Calculated properties

Task: estimate the DFT (PBE) result for N5Si4Zr in R-3m.
Answer: density of states within about 0.2 eV of the Fermi level 0.241 states/eV per atom

Task: estimate the PET-OMAD-S (machine-learned potential) result for GaInS3 in P6_3/mmc.
Answer: shear modulus (Hill average) 25.06 GPa, Young's modulus (Hill average) 67.77 GPa, elastic constant C11 104.5 GPa, elastic constant C12 79.15 GPa, elastic constant C13 47.37 GPa and elastic constant C33 130.4 GPa